SiO₂/strained-Si₀.₅Ge₀.₅(001) (in-plane lattice constant of Si), O atom (bonded to 2 Si at 1.60 to 1.64 Å with an angle of 145°; 3.2 Å from the defect's centre; 0.8 Å into the amorphous SiO2 from the interface) at a Si dangling bond (backed by two Si and one Ge, a model of the Pb1 centre) (charge -1; 0.7 Å into the Si0.5Ge0.5 from the interface) in a stack by HSE06 ΔSCF (remark: atoms' shifts narrowly missed their lab check; one small model of the interface; the alloy is an ordered stand-in) => O 1s core-level shift with respect to the mean binding energy in the interior of a-SiO₂ without the defect -1.37 eV
MgZn₃Se₄ (space group P-43m), B at an interstitial site, ordered alloy, under the most favorable growth conditions for the defect, Δμ_B = 0 eV relative to the elemental phase by r2SCAN with HSE06 band edges (remark: a lower state may be missing; not checked against measurements) => E_f(q = +2, EF = E_VBM) 1.72 eV, E_f(q = +1, EF = E_VBM) 2.35 eV, E_f(q = 0, EF = E_VBM) 4.37 eV, E_f(q = -1, EF = E_VBM) 6.70 eV, E_f(q = -2, EF = E_VBM) 9.91 eV, formation energy with the Fermi level at midgap 3.67 eV
hexagonal La2O3 (space group P-3m1), F on O's site next to a vacancy of O, charge -3, spin 1, on the O site with 6 La at a mean 2.73 Å and the O site with 4 La at a mean 2.39 Å, about C1 symmetry, nucleus: O with 4 La at 2.36 to 2.45 Å, 5.97 Å from the atom with the most spin by HSE06 (remark: the ground state is unsure; the sign means little, as η is near 1) => e²qQ/h for ¹⁷O 0.38 MHz, ηQ 0.99
clean Co(0001), reaction Pt(MeCp)Me3 → Pt(MeCp)Me2* + Me* (dissociative adsorption), A = 0.84 nm² per surface cell by r2SCAN+rVV10 => TS bond length of the Pt–C bond that is cleaved 2.65 angstrom, lower bound on the imaginary vibrational wavenumber of the transition state 21 cm^-1
a-InZnO (In:Zn = 1:3), O atom (bonded to 2 In and 2 Zn; 2.64 Å from the defect) at interstitial H (charge -1; as H on metal; nearest metals Zn at 1.7 Å, In at 1.9 Å, Zn at 2.2 Å, In at 2.5 Å and Zn at 2.9 Å) by HSE06 on r2SCAN geometries (remark: such values missed their lab check; a learned potential made the glass; usually not the lowest form at this charge) => C_Q(¹⁷O) -2.57 MHz
H-terminated Si(111) (one H per surface Si atom), etch step (*Si)SiI3 + HF(g) → *SiH + SiI3F(g) (HF breaking the last Si-Si back bond), simulation cell of 1.15 nm² by transition-state theory on rev-vdW-DF2//r2SCAN+rVV10 (remark: r2SCAN+rVV10 missed its lab check on barriers; a lower path may exist) => log10 reaction rate (s⁻¹ per free site, from gas, 1 Torr, 25 °C) -23.6, log10 reaction rate (s⁻¹ per free site, from gas, 1 Torr, 250 °C) -12.3, log10 reaction rate (s⁻¹ per free site, from gas, 1 Torr, 600 °C) -6.1, log base 10 of the per-second reaction rate constant of the adsorbed species at 25 °C -18.2, log base 10 of the per-second reaction rate constant of the adsorbed species at 250 °C -5.5
amorphous-phase SiO₂, θ(F) = 4.1 nm⁻², etch step (*O)SiF3 + Cl(g) → *O• + SiClF3(g) (Cl• breaking the last Si-O back bond, from the Si side; once the site has reacted with 1 HF), initial bond lengths at one Si site: Si–F 1.56, 1.56, 1.57 Å, Si–O 1.60 Å, cell area 1.45 nm² by transition-state theory on HSE06-D3(BJ)//r2SCAN+rVV10 (remark: this method missed its lab check on barriers; one patch of a glass that a learned potential made; one site of one small amorphous model; semilocal DFT tends to lower or remove radicals' barriers; the products lie above the transition state; the surface is metastable, as it has a lower form) => log10 of the kinetic constant in s⁻¹ for the adsorbed molecule passing over the barrier at 25 °C -7.3, log10 of the kinetic constant in s⁻¹ for the adsorbed molecule passing over the barrier at 250 °C 0.9
intermediate in the gas-phase ligand-exchange reaction RhCl₃ + BBr₃ → RhBrCl₂ + BBr₂Cl, singlet state, old and new bonds both present by PBE0-D3(BJ)//ωB97X-D3(BJ) (remark: not checked against measurements; a ground state's spin is unsure) => enthalpy at 298 K with respect to the infinitely separated reactants -111.9 kJ/mol
short-circuited Rh(111)/Hf₀.₅Zr₀.₅O₂(111)/Rh(111) capacitor with the film in the ferroelectric Pca2_1 phase, 6 cation planes thick, ordered alloy, fcc Rh strained to fit the film, abrupt single-domain model, polarization counted from cubic fluorite, with 1 O added for each outermost cation at its top interface by r2SCAN+rVV10 (remark: not checked against measurements; such voltages were far off in lab checks, mostly with the wrong sign) => Vbi at D = 0 (top electron barrier minus bottom) 0.70 V
CH₃CHCH₃(a) → CH₃CCH₃(a) + H(a) on the Al-terminated (100) face of NiAl by r2SCAN+rVV10//rev-vdW-DF2 (remark: the same calculation in rev-vdW-DF2 missed its lab check) => forward activation barrier from the adsorbed reactant 1.29 eV
amorphous Al2SiO5, reaction Al-O + HBr → Al-Br + H-O of one molecule with one Al-O bond, at one 2.09 Å bond picked for a low transition state, with the attacked Al bonded to 5 O, and the leaving O to 1 Si and 2 Al at angles of 92° and 132° to the bond by r2SCAN+rVV10 (remark: a learned potential made the glass) => ZPVE contribution to the reactant-complex energy (w.r.t. the infinitely separated molecule and glass) 0.05 eV, transition-state ΔZPE with respect to the free molecule and the bare glass 0.01 eV, change in zero-point energy on reaction (from the free molecule and the empty glass) 0.16 eV
amorphous Si₃N₄ surface carrying 4.3 × 10¹⁴ NH₂/cm² and 4.3 × 10¹⁴ NH/cm², band of the Si-N stretch of NH bonded to Hf and two Si (one mode per cell) at the reacting site after the step N-H* + Hf(NMe2)4 → N-Hf(NMe2)3* + HNMe2, in-plane cell area of 1.2 nm² by r2SCAN+rVV10 (remark: one small patch, and a learned potential made the glass; the product may have lower forms) => d_avg of the bonds involved in the stretching mode 1.771 angstrom, bond-parallel Cartesian force constant k∥ between the two bonded atoms 13.3 eV/Å²